First-principles data

Pt3Ge (I4/mcm), (110) surface, ending in half a plane of Pt over Pt by r2SCAN => WF 5.43 eV
KAgHfTe2Se (P2_1/m, No. 11), tellurium vacancy defect, 2e position (0.78, 0.25, 0.06), grown under conditions most conducive to this defect by r2SCAN+rVV10 with HSE06 band edges (remark: further charges may be stable) => formation energy at the VBM for charge state +2 1.59 eV, formation energy at the VBM for charge state +1 1.64 eV, formation energy at the VBM for charge state 0 1.30 eV
K6Co2O5(111) surface (P4_2/mnm, No. 136), top layer K2O, then K, from the bulk band edges by r2SCAN+U => E_vac − E_VBM 1.93 eV
CdIn2GeAs4 (I-42m, No. 121), carbon replacing arsenic by DD-RSH-CAM => E(0/-) - E_VBM 0.02 eV, E_CBM - E(0/-) 0.52 eV
KNaGdNbO5(001) surface (P4/nmm, No. 129), top layer half a plane of K, then O, from the bulk band edges by r2SCAN => E_vac − E_VBM 3.84 eV
Al2V4O9(100) surface (C2/c, No. 15), top layer Al2O3, then O, from the bulk band edges by HSE06 => E_vac − E_VBM 6.86 eV
BaGeTeO6 (P312, No. 149), antimony replacing tellurium, optimal growth conditions for forming the defect by r2SCAN with HSE06 band edges (remark: further charges may be stable) => formation energy with the Fermi level at midgap 1.02 eV
MgZnPtO4(101) surface (Imma, No. 74), top layer half a plane of Mg, then Zn by r2SCAN => surface energy per unit area 1.38 J/m^2
YAlGe (Cmcm), (130) surface, ending in Ge over Y by r2SCAN => surface relaxation Δz of the outer Ge atoms (relative to the slab center, outward positive) 0.04 Å
BaBi2O4 (C2/m, No. 12), nitrogen replacing oxygen, crystallographic site 4i, (x, y, z) = (0.08, 0, 0.17) by HSE06 => E(3+/2+) - E_VBM 0.97 eV, E_CBM - E(3+/2+) 2.75 eV
SrAs0.5Ru1.5O6 (P-31m, No. 162), random substitutional alloy by r2SCAN => V/N 13.5 Å³/atom
Ba8NiPdAu2(010) surface (P2/m, No. 10), top layer Ba2Ni, then Ba2Au and, on the other side, top layer Ba2Au, then Ba2Pd by r2SCAN => mean surface energy γ 0.48 J/m^2, tensile surface stress averaged over both faces and all in-plane directions 0.2 N/m
chromatite (calcium chromate), fluorine replacing oxygen by r2SCAN with HSE06 band edges => E_ZPL (hole capture, initial charge 0) 2.32 eV, lattice relaxation energy for hole capture by the 0 charge state 0.86 eV, mean phonon energy ħω for hole capture at q = 0 80 meV, lower limit of the Huang-Rhys parameter for hole capture at q = 0 10.7, crossing-point barrier for nonradiative multiphonon hole capture by the center in charge state 0 0.62 eV, free-to-bound emission peak (radiative hole capture, initial q = 0) 1.46 eV
carbon (C) (Fd-3m, No. 227), complex formed by boron on a lattice site and boron on a lattice site by r2SCAN => E(0/-) - E_VBM 0.88 eV, E(-/2-) - E_VBM 2.27 eV
low quartz (silica), complex formed by a hydrogen interstitial and zirconium replacing silicon by HSE06 => pair binding energy for Zr_{Si}^0 + H_{i}^+ ⇌ (Zr_{Si}-H_{i})^+ (positive = bound) 0.36 eV, pair binding energy for Zr_{Si}^0 + H_{i}^- ⇌ (Zr_{Si}-H_{i})^- (positive = bound) 0.78 eV
Cd2SnSiP4 (I-4, No. 82), tin-on-cadmium antisite defect, Wyck. 2a, frac. coords. 0 0 0 by HSE06 => E(2+/+) - E_VBM 1.39 eV, E_CBM - E(2+/+) 0.56 eV, E(+/0) - E_VBM 1.57 eV, E_CBM - E(+/0) 0.38 eV